{"formula": "lonsdaleite Si", "case": "neutral lattice vacancy, 36-atom cell, from the pure elements", "xc": "MACE-MPA-0 (machine-learned potential)", "defect formation energy [eV]": 2.74, "lab value": "Si (Fd-3m): vacancy formation energy 4 eV (high-purity bulk, sealed in hydrogen atmosphere)"}
{"formula": "CuAu-I Al0.5Ga0.5As", "xc": "MACE-MPA-0 (machine-learned potential)", "arithmetic mean of the Voigt and Reuss shear moduli [GPa]": 34.13, "Hill Young's modulus E_H [GPa]": 88.72, "mixing energy relative to GaAs and AlAs in the F-43m structure [meV per atom]": -2.032, "polycrystalline Poisson's ratio ν (Hill average)": 0.300, "polycrystalline P-wave velocity [km/s]": 5.240, "transverse elastic wave velocity in the polycrystal [km/s]": 2.803}
{"formula": "LuF3", "sg": "P-3m1", "xc": "PET-OMat-S (machine-learned potential)", "volume per atom [A^3/atom]": 13.8}
{"formula": "ordered Ge0.2Si0.8C", "sg": "I-4", "case": "indium at the germanium position, 1 in 4", "xc": "optB88-vdW", "remark": "doubtful: it includes the strain energy of another functional's geometry", "substitution energy [eV]": 2.73}
{"formula": "MnCo2Pd (110) surface", "sg": "P4mm", "case": "5.8 Å film", "xc": "PBE", "work function φ [eV]": 4.55}
{"formula": "WTiO4", "sg": "Imm2", "xc": "r²SCAN", "calculated band gap [eV]": 0.00}
{"formula": "Sr2HfSiO6", "sg": "Fm-3m", "case": "(110) surface, 5.5 Å film", "xc": "HSE06@PBE", "calculated E_g^dir [eV]": 3.037}
{"formula": "In2Al2As3Sb", "sg": "R3m", "case": "tin at the antimony position, 1 in 4", "xc": "PBE", "remark": "doubtful: it includes the strain energy of another functional's geometry", "substitution energy [eV]": 0.54}
{"formula": "TiNbN2 (001) surface", "sg": "I4_1/amd", "case": "6.5 Å film", "xc": "LDA", "DOS near E_F (about ±0.2 eV) [states/eV per atom]": 0.548}
{"formula": "InGaPSb", "sg": "R3m", "case": "neutral hydrogen interstitial, 28-atom cell, from the pure elements", "xc": "revPBE", "remark": "doubtful: it includes the strain energy of another functional's geometry", "defect formation energy [eV]": 0.81}
{"formula": "HfZr2N3 (001) surface", "sg": "I4/mmm", "case": "13.7 Å film", "xc": "LDA", "DOS near E_F (about ±0.2 eV) [states/eV per atom]": 0.333}
{"formula": "TaN", "case": "(11-20) film, about 7 Å thick", "xc": "PBE", "DOS near E_F (about ±0.2 eV) [states/eV per atom]": 0.518}
{"formula": "Cd3ZnSeS3", "sg": "Pmm2", "xc": "Stillinger-Weber (force field)", "volume per atom [A^3/atom]": 24.3}
{"formula": "ordered AlP0.6As0.4 (11-20) surface", "sg": "R3m", "case": "7.9 Å film", "xc": "PBE", "calculated E_g^dir [eV]": 1.425}
{"formula": "zinc-blende AlP", "sg": "F-43m", "case": "neutral P-on-Al antisite, 54-atom cell", "xc": "vdW-DF-C09", "calculated largest E_g near the Fermi energy [eV]": 0.549, "calculated occupied-unoccupied gap [eV]": 0.000, "lab value": "undoped AlP (zincblende, F-43m): band gap 2.41 eV (300 K, indirect)"}
{"formula": "ZrPtSe4", "case": "two-dimensional crystal", "xc": "LDA", "unit-cell edge length a [angstrom]": 3.687, "length of lattice vector b [angstrom]": 5.953, "⟨d_NN⟩ [angstrom]": 2.546, "height difference Δz between the highest and lowest atoms [angstrom]": 3.229, "mean separation ⟨d⟩ between platinum and its 6 closest neighbors [angstrom]": 2.522}
{"formula": "PtSeTe (11-20) surface", "sg": "P3m1", "case": "7.8 Å film", "xc": "PBE", "⟨d_NN⟩ [angstrom]": 2.535, "slab thickness between the outermost nuclei [angstrom]": 6.242, "minimum atomic pair distance r_min [angstrom]": 2.441}
{"formula": "cubic BAs (110) surface", "case": "8.5 Å film", "xc": "HSE03", "ionization energy [eV]": 5.57}
{"formula": "Sb2SeTe2", "sg": "R3m", "case": "two-dimensional crystal, 1 layer", "xc": "PBE+D3(BJ)", "electron effective mass m* [m0]": 0.11}
{"formula": "TiAl (110) surface", "sg": "Pmmm", "case": "7.1 Å film", "xc": "AM05", "remark": "doubtful: it includes the strain energy of another functional's geometry", "surface energy γ [J m-2]": 1.69}
{"formula": "ordered ThSi0.5Ge0.5", "sg": "Pmc2_1", "xc": "PET-MAD-S 1.6 (machine-learned potential)", "volume per atom [A^3/atom]": 24.2}
{"formula": "NbWS2Se2", "sg": "P3m1", "case": "Ta substituting for W, 1 in 4", "xc": "GFN1-xTB (tight binding)", "DOS near E_F (about ±0.4 eV) [states/eV per atom]": 0.690}
{"formula": "MgCd3S2Te2", "sg": "R3m", "case": "(11-20) surface, 4.3 Å film", "xc": "r²SCAN", "remark": "doubtful: it includes the strain energy of another functional's geometry", "surface energy γ [J m-2]": 0.27}
{"formula": "MgCd2ZnS4", "sg": "Pm", "case": "neutral S interstitial, under -1.2% of biaxial strain in the (001) plane ({10-10} on the underlying hexagonal axes), 32-atom cell", "xc": "PBEsol", "calculated largest E_g near the Fermi energy [eV]": 1.608, "calculated occupied-unoccupied gap [eV]": 1.608}
{"formula": "face-centered cubic Al (111) surface", "case": "14.0 Å film", "xc": "LDA", "DOS near E_F (about ±0.2 eV) [states/eV per atom]": 0.463}
{"formula": "MgCd", "sg": "Pmma", "xc": "r²SCAN", "DOS near E_F (about ±0.2 eV) [states/eV per atom]": 0.320}
{"formula": "Co2PBr (11-20) surface", "sg": "P-6m2", "case": "4.8 Å film", "xc": "LDA", "DOS near E_F (about ±0.2 eV) [states/eV per atom]": 0.802, "spin polarisation near the Fermi level [%]": -43.91, "maximum spin magnetic moment on a single atom [μ_B]": 1.002}
{"formula": "Hf3ZrSe5Te3", "sg": "Pm", "case": "neutral zirconium antisite on the hafnium site (site 3 of 3), 24-atom cell", "xc": "PBE+D3(BJ)", "calculated occupied-unoccupied gap [eV]": 0.000}
{"formula": "CdGeSe2", "sg": "R3m", "case": "sheet, 1 layer", "xc": "rev-vdW-DF2", "E_f [eV/atom]": -0.11}
{"formula": "ordered Ge1.5Si1.5N4", "sg": "Pm", "case": "neutral germanium vacancy (site 3 of 3), 28-atom cell, from the pure elements", "xc": "PBEsol", "defect formation energy [eV]": 9.28}
{"formula": "MgCdZnTe3", "sg": "P6_3mc", "xc": "PBEsol", "volume per atom [A^3/atom]": 31.8}
{"formula": "Mg3Ag2Te4", "sg": "P-43m", "case": "selenium at the tellurium position, 1 in 16", "xc": "PBEsol", "unit-cell edge length a [angstrom]": 6.449, "mean dopant–neighbour distance over the 5 closest atoms [angstrom]": 2.649, "lattice volume change on a per-atom basis [%]": -1.359}